The band of the O-H stretch of hydrogen-bonded OH bonded to Si (3 modes per cell) at the reacting site after the step O-H* + HfCl4 → O-HfCl3* + HCl on α-quartz SiO2(0001) with 9.7 geminal silanols per nm² (1.4 nm² cell) was studied in PBEsol (remark: not checked against measurements; the product may have lower forms; rough, from few k-points), where its infrared intensity (per cell, summed over both in-plane directions) equals 7500 km/mol.